{"formula": "TiPbZnMgO6", "sg": "R3", "case": "in the MgZnPbMnO6 lattice", "xc": "DFT-LDA", "hole mass (harmonic mean over directions) [m_e]": 2.010}